First-principles data

H at the Σ5 (210)[001] symmetric tilt grain boundary in fcc Cu, interstitial, 1.17 solute atoms per nm² | PBEsol + Landauer transport (remark: the same calculation in r2SCAN missed its lab check on pure metals' clean boundaries) | increase in resistance-area product over the clean boundary: 0.020 fΩ m² | specific resistance (resistance × area): 0.160 fΩ m² | ⟨R⟩, average electron reflection probability: 15.6 % | G/A (Landauer): 0.9779 ×10¹⁵ S/m²
fcc Rh Σ5 (310)[001] symmetric tilt grain boundary with B segregant, interstitial solute, N/A = 1.09 nm⁻² | r2SCAN + Landauer transport (remark: this method missed its lab check on pure metals' clean boundaries; may not be converged) | increase in resistance-area product over the clean boundary: 0.006 fΩ m² | specific resistance (resistance × area): 0.531 fΩ m² | ⟨R⟩, average electron reflection probability: 55.6 % | G/A (Landauer): 1.049 ×10¹⁵ S/m²
Co_Al substitution at the Σ3 (111)[11̄0] STGB in CsCl-type NiAl, segregant areal density 7.04 nm^-2 | PBEsol + Landauer transport (remark: the same calculation in r2SCAN missed its lab check on pure metals' clean boundaries; the functionals differ widely on the added resistance; what a magnetic solute adds depends strongly on the functional; may not be converged) | increase in resistance-area product over the clean boundary: 0.797 fΩ m² | specific resistance (resistance × area): 1.48 fΩ m² | ⟨R⟩, average electron reflection probability: 61.5 % | G/A (Landauer): 0.4169 ×10¹⁵ S/m²
bcc Mo Σ17 (1 5̄ 5)/(7̄ 1̄ 1) asymmetric grain boundary (61.9°) with interstitial O, ML-potential energy ranking 7 of 60 (1 = lowest energy), solute loading 0.71 atoms per nm² | LAK + Landauer transport (remark: the same calculation in r2SCAN missed its lab check on pure metals' clean boundaries; the solute changed the boundary's structure) | increase in resistance-area product over the clean boundary: 0.080 fΩ m² | specific resistance (resistance × area): 1.10 fΩ m² | electron reflection coefficient R (mean), (1 5̄ 5) side incidence: 55.0 % | electron reflection coefficient R (mean), (7̄ 1̄ 1) side incidence: 57.5 % | G/A (Landauer): 0.5093 ×10¹⁵ S/m²
sulfur at a coherent Σ3 (111)[11̄0] twin boundary in face-centered cubic iridium, substituted for Ir, areal solute concentration 1.3 atoms/nm² | r2SCAN + Landauer transport (remark: this method missed its lab check on pure metals' clean boundaries; may not be converged) | increase in resistance-area product over the clean boundary: 0.117 fΩ m² | specific resistance (resistance × area): 0.215 fΩ m² | ⟨R⟩, average electron reflection probability: 28.9 % | G/A (Landauer): 1.345 ×10¹⁵ S/m²
O at an interstitial site of the asymmetric (1 5̄ 5)/(7̄ 1̄ 1) grain boundary (Σ17, 61.9°) in fluorite CoSi₂, ML-potential energy ranking 11 of 77 (1 = lowest energy), solute loading 0.99 atoms per nm² | LAK + Landauer transport (remark: the same calculation in r2SCAN missed its lab check on pure metals' clean boundaries; may depend on the cell's size; may not be converged) | increase in resistance-area product over the clean boundary: -0.020 fΩ m² | specific resistance (resistance × area): 3.07 fΩ m² | electron reflection coefficient R (mean), (1 5̄ 5) side incidence: 71.0 % | electron reflection coefficient R (mean), (7̄ 1̄ 1) side incidence: 70.6 % | G/A (Landauer): 0.2305 ×10¹⁵ S/m²
interstitial C at the Σ11 (113)[1-10] symmetric tilt grain boundary in L12 Al3Sc, segregant areal density 1.81 nm^-2 | LAK + Landauer transport (remark: the same calculation in r2SCAN missed its lab check on pure metals' clean boundaries; may not be converged) | increase in resistance-area product over the clean boundary: 0.25 fΩ m² | specific resistance (resistance × area): 2.03 fΩ m² | ⟨R⟩, average electron reflection probability: 53.7 % | G/A (Landauer): 0.2645 ×10¹⁵ S/m²
interstitial B at the (112)[1-10] symmetric tilt grain boundary in θ-CuAl2, 1.21 solute atoms per nm² | PBEsol + Landauer transport (remark: the same calculation in r2SCAN missed its lab check on pure metals' clean boundaries; may include another fault beside the boundary; a lower structure may exist; the solute hardly binds there; the solute's site lies off the boundary plane; may not be converged) | increase in resistance-area product over the clean boundary: 0.15 fΩ m² | specific resistance (resistance × area): 0.666 fΩ m² | ⟨R⟩, average electron reflection probability: 40.6 % | G/A (Landauer): 0.6107 ×10¹⁵ S/m²
hcp Ru asymmetric 70° GB (10 6̄ 4̄ 1)/(8 6̄ 2̄ 9̄) with interstitial O, ML-potential energy ranking 41 of 137 (1 = lowest energy), solute loading 0.99 atoms per nm² | LAK + Landauer transport (remark: the same calculation in r2SCAN missed its lab check on pure metals' clean boundaries; it moved off that site as it relaxed) | increase in resistance-area product over the clean boundary: 0.006 fΩ m² | specific resistance (resistance × area): 0.771 fΩ m² | electron reflection coefficient R (mean), (10 6̄ 4̄ 1) side incidence: 52.0 % | electron reflection coefficient R (mean), (8 6̄ 2̄ 9̄) side incidence: 57.8 % | G/A (Landauer): 0.7121 ×10¹⁵ S/m²
N-doped asymmetric Σ75 (3 4̄ 0)/(2 1̄1 10) grain boundary (52.2°) in CsCl-type RuAl, lowest configuration found in the search, areal density 3.0 solute atoms/nm² | r2SCAN + Landauer transport (remark: this method missed its lab check on pure metals' clean boundaries; the solute changed the boundary's structure; a lower structure may exist) | increase in resistance-area product over the clean boundary: 0.368 fΩ m² | specific resistance (resistance × area): 1.71 fΩ m² | electron reflection coefficient R (mean), (3 4̄ 0) side incidence: 69.9 % | electron reflection coefficient R (mean), (2 1̄1 10) side incidence: 70.0 % | G/A (Landauer): 0.4092 ×10¹⁵ S/m²
NiSi (MnP-type) (011) twin GB with C interstitials, segregant areal density 3.01 nm^-2 | r2SCAN + Landauer transport (remark: this method missed its lab check on pure metals' clean boundaries; may not be converged) | increase in resistance-area product over the clean boundary: 0.020 fΩ m² | specific resistance (resistance × area): 1.86 fΩ m² | ⟨R⟩, average electron reflection probability: 51.1 % | G/A (Landauer): 0.2752 ×10¹⁵ S/m²
H at the Σ11 [11̄0] symmetric tilt grain boundary with (113) boundary plane in fcc Al, interstitial solute, N/A = 2.52 nm⁻² | LAK + Landauer transport (remark: the same calculation in r2SCAN missed its lab check on pure metals' clean boundaries; may not be converged) | increase in resistance-area product over the clean boundary: 0.033 fΩ m² | specific resistance (resistance × area): 0.393 fΩ m² | ⟨R⟩, average electron reflection probability: 35.7 % | G/A (Landauer): 0.9083 ×10¹⁵ S/m²
Al substituting for Si at the (011) twin boundary in C54 TiSi₂, 0.88 solute atoms per nm², axes named a < b < c | PBEsol + Landauer transport (remark: the same calculation in r2SCAN missed its lab check on pure metals' clean boundaries; the solute hardly binds there; the solute's site lies off the boundary plane; may not be converged) | increase in resistance-area product over the clean boundary: 0.012 fΩ m² | specific resistance (resistance × area): 0.795 fΩ m² | ⟨R⟩, average electron reflection probability: 32.7 % | G/A (Landauer): 0.4113 ×10¹⁵ S/m²